| compound | functional | result |
|---|---|---|
| Ni2Si(001)/BaSnF6(01-12) | r²SCAN+rVV10 | d<sub>min</sub> (film–substrate) 2.10 angstrom; interface dipole potential step ΔV 0.39 eV |
| BAsO<sub>4</sub>(100)/SiC(100) (F-43m) stack | r²SCAN+rVV10 | d<sub>min</sub> (film–substrate) 1.20 angstrom |
| I4/mcm V5Si3(101) on P-31m PbSb2O6(11-20) | r²SCAN+rVV10 | d<sub>min</sub> (film–substrate) 1.68 angstrom; interface dipole potential step ΔV -0.33 eV |
| P63/mcm Ti5Si3(10-11) on Ibam Ba2ZnBi2(011) | r²SCAN+rVV10 | d<sub>min</sub> (film–substrate) 2.67 angstrom; interface dipole potential step ΔV 0.25 eV |
| I4/m Ti4O5(001) on I4/mmm Ca4Bi2O(001) | r²SCAN+rVV10 | d<sub>min</sub> (film–substrate) 2.35 angstrom; interface dipole potential step ΔV -1.24 eV |
| Nb<sub>3</sub>Si<sub>2</sub>(110)/CsAgO(110) stack | r²SCAN+rVV10 | d<sub>min</sub> (film–substrate) 1.88 angstrom; interface dipole potential step ΔV 3.29 eV |
| Pa(110)/hexagonal CdS(0001)A stack | r²SCAN+rVV10 | d<sub>min</sub> (film–substrate) 2.55 angstrom; interface dipole potential step ΔV -0.49 eV |
| Ti<sub>2</sub>GaC(0001)/GaP(110) stack | r²SCAN+rVV10 | d<sub>min</sub> (film–substrate) 2.43 angstrom; interface dipole potential step ΔV 0.21 eV |
| NiSi<sub>2</sub>(111)/SrAgP(0001) stack | r²SCAN+rVV10 | d<sub>min</sub> (film–substrate) 2.27 angstrom; interface dipole potential step ΔV 0.17 eV |
| Lu(10-10)/SrGa<sub>4</sub>O<sub>7</sub>(110) stack | r²SCAN+rVV10 | d<sub>min</sub> (film–substrate) 2.13 angstrom; interface dipole potential step ΔV 0.63 eV |
| Rh(100)/Sr<sub>2</sub>Nb<sub>2</sub>O<sub>7</sub>(010) stack | r²SCAN+rVV10 | d<sub>min</sub> (film–substrate) 2.13 angstrom; interface dipole potential step ΔV 1.41 eV |
| YGe(001)/hexagonal GaN(10-10) stack | r²SCAN+rVV10 | d<sub>min</sub> (film–substrate) 2.26 angstrom; interface dipole potential step ΔV -1.13 eV |
| P63/mmc V2GaC(0001) on C2/m As2Te3(100) | r²SCAN+rVV10 | d<sub>min</sub> (film–substrate) 2.44 angstrom; interface dipole potential step ΔV 0.54 eV |
| Ta<sub>5</sub>B<sub>6</sub>(010)/Mo<sub>5</sub>Si<sub>3</sub>(101) stack | r²SCAN+rVV10 | d<sub>min</sub> (film–substrate) 2.00 angstrom |
| NbIr<sub>3</sub>(111)/Ta<sub>2</sub>O<sub>5</sub>(100) stack | r²SCAN+rVV10 | d<sub>min</sub> (film–substrate) 2.00 angstrom; interface dipole potential step ΔV -0.30 eV |
| YGe<sub>3</sub>(010)/MgAl<sub>2</sub>O<sub>4</sub>(100) stack | r²SCAN+rVV10 | d<sub>min</sub> (film–substrate) 2.31 angstrom |